Simulation summary

h-BN [P6₃/mmc, no. 194], substitutional Mg impurity at the B site, at the measured lattice, charge +1, spin 1, about C3v symmetry, nucleus: B with 3 N at 1.44 to 1.45 Å, 2.78 Å from the atom with the most spin, mean of 3 alike by PBEsol on HSE06 geometries => ¹¹B Fermi contact term A_iso -1.11 MHz, ¹¹B anisotropic hyperfine constant b (A∥ = a + 2b) 0.35 MHz, nuclear quadrupole coupling constant of ¹¹B 3.45 MHz, Voronoi spin population of the atom 0.002 electrons